| Crystal | Symmetry | Functional | Remark | Result |
|---|---|---|---|---|
| Ra₄Mn₃CmO₁₂ | R3̄m, #166 | r2SCAN+U | - | computed E_gap 0.00 eV |
| Na2FeF6 | I4/mmm | r2SCAN+U | - | m_h* (ab plane) 3.3 m_0 |
| CsZnScSe₃ | Cmcm, #63 | r2SCAN+rVV10 | - | conduction-band effective mass 1.00 m_0 |
| La₂Ir₄Sn₃Sb | P4̄m2, #115 | r²SCAN | metallic, and in good metals electrons carry most of the heat | bulk modulus divided by modulus of rigidity 3.18; speed of longitudinal sound waves 4.13 km/s; shear sound velocity 1.94 km/s; average sound velocity 2.19 km/s; Debye temperature θ_D 233 K; minimum lattice thermal conductivity 0.57 W/(m·K) |
| Mg₄ZnGa₂ | R3̄m, #166 | r²SCAN | - | Drude plasma frequency 5.95 eV; rms electron group velocity at E_F 8.59 ×10⁵ m/s; λ × ρ_0 12.5 ×10⁻¹⁶ Ω m²; minimum plasma frequency 5.91 eV; ω_p,max 5.97 eV; resistivity–mean free path product along the best axis 12.3 ×10⁻¹⁶ Ω m² |
| LaVAs₃ | Pbcm, #57 | r²SCAN | - | unsigned quadrupole coupling constant (QCC) of V 2.35 MHz; V NQR frequency ν_NQR (highest line) 0.503 MHz |
| GaSbTe3 | P21/m | r2SCAN+rVV10 | - | conduction-band effective mass along b 0.25 m_0; effective electron mass at 7° to the a direction 0.73 m_0; electron effective mass at 7° from the normal to the ab plane 0.88 m_0 |
| Ba₃CuTi₂O₈ | C2/m, #12 | r2SCAN+U | - | energy above the hull (EAH) 64 meV per atom; crystallographic density D_x 5.30 g/cm^3 |
| LiFe₃O₄ | P1̄, #2 | HSE | - | computed E_gap 1.37 eV |
| ZrTi₂Co | Pnma, #62 | r²SCAN | - | volume-normalized absorption cross section of a small nanosphere in water (400–700 nm) 11 μm²/μm³; volume-normalized absorption cross section of a small nanosphere in water (700–1350 nm) 4.1 μm²/μm³ |
| WMo₂Cr | P4/mmm, #123 | r²SCAN | - | V/N 14.8 Å3/atom |
| Sc₆Rh₂Ga | Immm, #71 | r²SCAN | - | occupation n_4p per Ga atom 2.9; occupied Ga 4p band centre relative to E_F -2.01 eV |